First-principles data

Formula & Symmetry & Theory & Remark & Result \\
\hline
Ba3CaFe2Se9 & P3m1, #156 & PBEsol & not the ground state & energy of formation -1.01 eV/atom \\
CsNaMoCl6 & P312, #149 & PBEsol+DMFT & - & largest lasting moment of a d shell in the paramagnet 1.859 μB; largest instantaneous moment of a d shell 2.253 μB \\